Calculated properties

Q: What does PBEsol give for monoclinic CaSc<sub>2</sub>ZrO<sub>6</sub> (calcium scandium zirconium oxide) (space group P2<sub>1</sub>/c)?
A: The lattice constant a is 8.887 Å, the lattice constant b is 5.141 Å, the lattice constant c is 5.507 Å, the density is 4.189 g/cm³, the mean distance to the nearest neighbour is 2.056 Å and the β of the conventional cell is 91.69 °.